DFT results

Formula; Symmetry; Functional; Result
RbSb2Cl7; P-1; r2SCAN + spin-orbit coupling; bandgap (r2SCAN, SOC included) 3.55 eV
La5Rh4; Pnma; r2SCAN; "La 5d contribution to N(EF) in states per eV per La atom 0.62; La 4f contribution to N(EF) in states per eV per La atom 0.062; Rh 4d contribution to N(EF) in states per eV per Rh atom 0.21"
Sr2ZnRhO5; Cmc21; r2SCAN; electron effective mass 3.60 m₀
YCoSb2; P4/nmm; r2SCAN; "shear modulus 43.9 GPa; Young's modulus 111 GPa; Poisson ratio 0.26; volumetric mass density 7.29 g/cc; bulk modulus B 77.2 GPa; universal anisotropy factor AU 0.12"
Pt5In3; Cmmm; r2SCAN; "Drude plasma frequency 4.81 eV; Fermi-surface rms average of vF 7.04 ×10⁵ m/s; ρ0 × λ 16.3 ×10⁻¹⁶ Ω m²; smallest intraband plasma frequency 3.65 eV; largest principal plasma frequency 5.54 eV; product of bulk resistivity and mean free path (ρ0λ) along the optimal axis 12.6 ×10⁻¹⁶ Ω m²"
Sc5SiSe4; I4/m; r2SCAN; "elastic stiffness constant C11 164 GPa; elastic stiffness constant C12 47.2 GPa; elastic stiffness constant C13 31.1 GPa; elastic stiffness constant C33 207 GPa; elastic stiffness constant C44 40.0 GPa; elastic stiffness constant C66 50.2 GPa"
Au4Al; P213; r2SCAN; "average atomic basin volume of gold from Bader analysis 19.7 Å^3; average atomic basin volume of aluminum from Bader analysis 6.3 Å^3"
ordered SrSn0.5Si0.5; Amm2; r2SCAN; atomic volume 31.4 Å³/atom